Calculated properties

boron antimonide (No. 216), (110) surface, 5.5 Å film by r2SCAN+D3(BJ) => surface energy 1.52 J/m²
CsYHgS3 (No. 63) by MACE-MPA-0 (machine-learned potential) => shear modulus (Hill average) 16.13 GPa, Young's modulus (Hill average) 40.32 GPa, highest zone-centre vibration of the computed cell 302.2 cm⁻¹, Poisson's ratio (Hill average) 0.250, longitudinal speed of sound in a polycrystal 3.184 km/s, transverse speed of sound in a polycrystal 1.838 km/s
PbSn3O8 (Cmmm), (100) surface, 10.2 Å film by DFT-PBEsol => surface energy 1.12 J/m²
cubic strontium titanium trioxide, Ta dopant on a Ti site, 1 in 7 by rev-vdW-DF2 (remark: doubtful: it includes the strain energy of another functional's geometry) => substitution energy 0.58 eV
MoSn2S6 (No. 12), sheet, 1 layer by vdW-DF => net magnetic moment 0.11 μB per atom
NbC (F-43m), (110) surface, 5.1 Å film by DFT (LDA) => density of states within about 0.2 eV of the Fermi level 0.614 states/eV per atom
HfSn2S6 (No. 12), sheet, 1 layer by PBE+D3(BJ) => ionization potential 6.60 eV
Pt3Zn, (111) film, about 9 Å thick, with Al for the outermost Zn by DFT-PBEsol => mean distance to the nearest neighbour 2.694 Å, height between the outermost atoms 6.643 Å, distance from a replaced site to the nearest atom of the rest of the film 2.687 Å
ilmenite-type magnesium metagermanate, (10-11) surface, 8.2 Å film by RPBE => surface energy 1.33 J/m²
MgPbSSe (No. 160) by DFT-PBE => volume 23.9 Å³ per atom
WSiC2 (No. 156), neutral antisite C on the W sublattice (site 2 of 2), 32-atom cell, from the pure elements by PET-OMat-S (machine-learned potential) => formation energy 1.98 eV
Ta2WMo2 (No. 69), (010) surface, 6.8 Å film by DFT-r2SCAN => density of states within about 0.2 eV of the Fermi level 0.937 states/eV per atom